Calculated properties

[r²SCAN+rVV10//rev-vdW-DF2] elementary step CH2CHCH* → CH2CCH* + H* on RhAl(110) (Al/Rh termination, Al(CH3) precoverage 5.9 nm⁻²), 1.01 nm² cell (remark: the same calculation in rev-vdW-DF2 missed its lab check on clean surfaces' barriers; the layer rearranges into a higher form than its reference, and a lower one may exist; an adsorbed state may be short-lived; the barrier may be far too high, as the path may not begin at the reactant's lowest pose; only an estimate, as no saddle converged): reaction barrier measured from the adsorbed reactant = 1.23 eV
[DFT-HSE06] α-quartz silica, defect pair of fluorine at the oxygen position and magnesium at the silicon position, net spin 0 μB at charge +1 and 1 μB at charge 0 (remark: it has rearranged away from the named sites; such energies were too low in their lab check): vertical luminescence energy for conduction-band electron capture, initial defect charge +1 = 1.06 eV, vertical absorption energy for exciting a valence band electron to the defect at charge +1 = 6.77 eV
[harmonic transition-state theory on rev-vdW-DF2] elementary step CH3CH(CH3)OH* → CH3CH(CH3)O* + H* on EtCp-covered Ir(111) (1.9 EtCp nm⁻²), 1.61 nm² cell (remark: this method missed its lab check on clean surfaces' barriers; may be too fast, as any rise to the separated fragments isn't counted): log10 k_fwd (s⁻¹) at 200 °C = 8.4, log10 k_fwd (s⁻¹) at 300 °C = 9.0, log10 k_fwd (s⁻¹) at 400 °C = 9.5
[r²SCAN ΔSCF on r²SCAN+rVV10 geometries] hydroxylated m-HfO2(-111) with terminal and bridging OH coverages of 2.3 and 2.3 nm⁻², O atom (in C3NiO3; bonded to C; one of 3 alike) of the adsorbed product of the step Ni(CO)4 → Ni(CO)3* + CO, coverage 0.76 per nm² (remark: not checked against measurements; the product may have lower forms; less sure, as electrons probably drifted into a level that the hole pulls down): EB(O 1s) − EB(O 1s, O bonded to C in Ni(CO)4 gas) = -1.61 eV, screening contribution to the O 1s binding energy shift with respect to O bound to C in gaseous Ni(CO)4 = -1.19 eV
[r²SCAN+rVV10] OH/H-terminated Ge(100)-(2×1) (one of each per dimer, all OH on the same side of the dimer row), Hf atom (in Cl3Hf; bonded to 3 Cl, and to 2 O of the surface) of reacted HfCl4 (split into Cl3HHfO (with OH from the slab, on O) and Cl (on Ge)), coverage 0.78 per nm² (remark: other products may be lower): smallest bond length d(Hf–Cl) = 2.35 Å, distance from Hf to its farthest bonded Cl neighbor = 2.42 Å, min. Hf-O bond length (to surface) = 1.91 Å, maximum Hf–O bond distance to the substrate = 2.23 Å, vertical offset Δz from the highest non-H atom of the pre-adsorption surface = 1.2 Å
[optB86b-vdW on r²SCAN geometries] NiSi in Pnma, interstitial Os (remark: not checked against measurements; it pushes an atom of Ni off its site): dissolution energy of Os, referenced to bulk Os = 1.17 eV
[r²SCAN on HSE06 geometries] β-silicon nitride, defect pair of a silicon-on-nitrogen antisite and a silicon-on-nitrogen antisite, charge +1, spin 1/2, on the N site with 3 Si at a mean 1.73 Å and the N site with 3 Si at a mean 1.73 Å, about C3 symmetry, nucleus: Si with 4 Si at 2.20 to 2.43 Å, part of the defect, 2.43 Å from the atom with the most spin (remark: this charge is never the stable one; the isotropic part lacks core polarization): Si-29 contact hyperfine constant = -76.5 MHz, anisotropic HF interaction constant b for ²⁹Si (defined by A∥ = a + 2b) = -40.3 MHz
[optB88-vdW on rev-vdW-DF2 geometries] OH-saturated 4H-SiC(0001), each outermost Si carrying one OH, ordered monolayer of the aminosilane C16H21NSi (O-H* + R-SiMe2(NMe2) → O-SiMe2R* + HNMe2, R = biphenyl-4-yl), 3.05 molecules per nm², 2 per cell (remark: this kind of calculation missed its lab check; on the hexagonally stacked one of this polytype's two terraces; such changes were mostly too negative; the uncoated slab has two close forms, which differ in work function): work function change upon coating (vacuum level shift, no band bending) = -0.29 eV
[DFT-PBEsol] AlN(10-10) surface with each top-layer Al capped by one NH2 and each top-layer N by one H, band of the N-H stretch of NH bonded to Al and Hf (one mode per cell) at the reacting site after the step N-H* + N-Hf(NH2)3* → (N)2Hf(NH2)2* + NH3 (earlier: HfCl4 binds at N-H and loses Cl as HCl, then NH3 replaces the grafted group's Cl with NH2, releasing HCl (three times)), 0.9 nm² cell (remark: not checked against measurements; the product may have lower forms; rough, from few k-points): per-cell infrared absorption intensity summed over x and y in the surface plane = 0.0 km/mol
[DD-PBE0 on HSE06 geometries] corundum (alumina), defect pair of gallium at the aluminum position and nitrogen at the oxygen position, charge +2, spin 1/2, about C1 symmetry, nucleus: O with 1 N at 1.44 Å and 3 Al at 1.87 to 2.15 Å, 1.44 Å from the atom with the most spin: ¹⁷O Fermi contact term = -8.06 MHz, axial component of the ¹⁷O hyperfine tensor, (A∥ − A_iso)/2 = -14.4 MHz, ¹⁷O quadrupole coupling constant = -13.4 MHz, atomic spin population (Voronoi partitioning) = 0.061 electrons
[r²SCAN ΔSCF] m-phase HfO2(010) film between TiN(001) contacts with 7.5 added oxygen atoms per square nanometer, added F atom (bonded to 3 Ti at 2.04 to 2.47 Å and 1 Hf at 2.69 Å; 0.6 Å outside the electrode's outer plane) at interstitial F (0.6 Å outside the electrode's outer plane) in a stack (remark: atoms' shifts narrowly missed their lab check; one small model of the interface; includes a wider rearrangement of the stack; atoms move off their sites; the oxide's binding energies are probably too high): F 1s CEBE (zero at EF, scale calibrated to one measured line) = 685.10 eV
[PBEsol on HSE06 geometries] rutile germanium dioxide, cadmium at the germanium position, charge -1, spin 1/2, about D2h symmetry, nucleus: Ge with 6 O at 1.85 to 1.91 Å, 3.45 Å from the atom with the most spin, mean of 4 alike: ⁷³Ge quadrupolar coupling constant = 10.7 MHz, atomic spin population (Voronoi partitioning) = 0.000 electrons
[DFT-r2SCAN] InP in F-43m, interstitial Ni at the In core of the 90° Shockley partial, Burgers vector 1/6⟨112⟩, line along ⟨110⟩, glide plane (111), core structure: glide set, with the double-period reconstruction, one defect per 16.7 Å of line (remark: this method missed its lab check in Si; the clean core has a lower form, which was corrected for; includes the potential of a charged line, which depends on the cell): binding energy to the dislocation (positive = attractive) at a Fermi level 0.54 eV above the VBM = 1.13 eV, binding energy to the dislocation (positive = attractive) at a Fermi level 1.03 eV above the VBM = 0.64 eV
[harmonic transition-state theory on r²SCAN+rVV10//rev-vdW-DF2] dissociation of TaI5* into TaI4* and I* on the Si-terminated TaSi2(10-12) surface precovered with 11.8 Si atoms/nm², 1.53 nm² cell (remark: the same calculation in rev-vdW-DF2 missed its lab check on clean surfaces' barriers; an adsorbed state may be short-lived; the saddle has no imaginary mode on a rigid slab; may be too fast, as any rise to the separated fragments isn't counted): log10 k_fwd (s⁻¹) at 200 °C = 8.8, log10 k_fwd (s⁻¹) at 300 °C = 9.4, log10 k_fwd (s⁻¹) at 400 °C = 9.8
[DFT-r2SCAN] hexagonal La2O3 in P-3m1, Y on La's site next to interstitial O, charge -2, at a 4-fold site of O, C1 symmetry, atom: the defect's O, with 1 Y, 3 La and 4 O as neighbours (remark: the structure may be metastable in r2SCAN): Einstein frequency along the stiffest axis (all other atoms fixed) = 438 cm^-1, Einstein wavenumber along the intermediate principal axis (all other atoms fixed) = 397 cm^-1, lowest vibrational wavenumber from the single-atom partial Hessian (all other atoms frozen) = 372 cm^-1
[r²SCAN ΔSCF] amorphous In-Ga-Zn oxide (In:Ga:Zn = 1:4:1), O atom (neighbours Ga at 1.89 Å (which has 4 O), Ga at 1.94 Å (4 O), Ga at 2.00 Å (6 O), Zn at 2.26 Å (5 O)), defect-free, quenched sample 8 (remark: not checked against measurements; a learned potential made the glass): O 1s BE shift vs. mean O BE of the defect-free film = 0.20 eV